{"compound": "orthorhombic Na2Pd3O4", "space_group": "Immm", "method": "GGA-PBEsol", "computed electronic band gap [eV]": 0.36}
{"compound": "rhombohedral NiFe2TiO6", "space_group": "R3", "method": "r²SCAN", "remark": "doubtful", "G_VRH [GPa]": 83.77, "E_VRH [GPa]": 221.5, "stiffness matrix element C11 [GPa]": 341.5, "stiffness matrix element C12 [GPa]": 170.5, "stiffness matrix element C13 [GPa]": 139.2, "stiffness matrix element C33 [GPa]": 298.1}